one H2 molecule on free-standing monolayer 1H-MoS2 with two neighbouring S vacancies in the upper face, at the physisorption minimum on the top side by r2SCAN+rVV10 (remark: the molecule can also react with the sheet) => height of its centre of mass above the sheet's mid-plane 3.85 Å, lateral distance of its centre of mass from the defect's centre 1.67 Å, acute angle between the molecule's axis and the sheet's normal 49 degrees, Bader charge of the molecule -0.01 e, shortest distance from the molecule's H to the sheet's S 3.34 Å, shortest distance from the molecule's H to the sheet's Mo 3.90 Å